Al2VO5 (space group C2/c); r²SCAN+U; volume per atom: 9.2 Å³ per atom
(32̄1̄2) La₃NiAu₃ surface (space group R3̄), nonmagnetic calculation; r²SCAN+rVV10; work function φ: 2.98 eV
γ-copper(I) bromide (space group F4̄3m); r2SCAN meta-GGA; ΔH_f: -0.33 eV per atom; vs measured: formation enthalpy = -104.6 kJ/mol (298 K)
ordered KTe₀.₅Se₁.₅ (space group P2₁/c); HSE06 hybrid DFT; calculated minimum direct band gap: 2.62 eV
3R-silver ferrite; r²SCAN+U+rVV10; ρ_calc: 6.59 g cm⁻³; formation energy ΔE_cp relative to the most competing phases: -25 meV/atom; vs measured: density = 6.39 g/cm³ (delafossite, single crystal, Berman balance in toluene)
Ti₄NbIn₃ (space group P4/mmm); r²SCAN+rVV10; elastic shear modulus: 59 GPa; Young modulus: 152 GPa
ZrCuSi2 (space group P4/nmm); r2SCAN meta-GGA; magnetic moment per atom: 0.00 μ_B/atom
Zr₅Al₂C₃ (space group R3̄m); r2SCAN meta-GGA; magnetic moment per atom: 0.00 μ_B/atom